Computed values

1. a-Ni48Al12C40, melt-quench model: GGA-PBEsol (remark: some light atoms bonded to each other; not fully relaxed; a learned potential made the glass) minimum Al–Al interatomic distance 2.68 Å, closest Al···C contact 1.95 Å, closest Al···Ni contact 2.31 Å, minimum C–C interatomic distance 1.31 Å, closest C···Ni contact 1.79 Å, minimum Ni–Ni interatomic distance 2.27 Å